Simulation summary

Calculations on lithium hexafluoroarsenate (R-3) (-3% strain along the [11-20] axis, no transverse cell relaxation) with PBE0@PBE yield a calculated band-gap energy of 8.41 eV. With DFT-PBE, we obtain for YAlS3 (R32) (remark: doubtful: it includes the strain energy of another functional's geometry) a ΔEf of -1.46 eV per atom. With GW (G₀W₀@PBE), we obtain for aluminum phosphide (P63mc) (lattice fixed to that of AlAs) a calculated smallest direct gap of 2.913 eV. As measured, unstrained AlP (zincblende, F-43m) has a smallest direct gap of 3.58 eV (300 K). With DFT-PBE, we obtain for calcium trisulfide (Pmm2) an average vF of 13.47 10⁵ m/s. Calculations on AgCuAl (P3m1) (under an applied pressure of 9 GPa) with DFT (r2SCAN) yield an atomic volume of 13.8 A^3/atom. With DFT (r2SCAN), we obtain for LiPd2CrO4 (Pmmn) a largest single-site spin moment (m_max) of 2.930 Bohr magnetons. Calculations on K2CuLaCl6 (Fm-3m) (under an applied pressure of 2 GPa) with PBEsol+D3(BJ) yield a calculated smallest direct gap of 2.642 eV. Calculations on Mg5ZnO6 (Cmmm) (under an applied pressure of 5 GPa) with HSE06@PBE yield a calculated band-gap energy of 4.99 eV.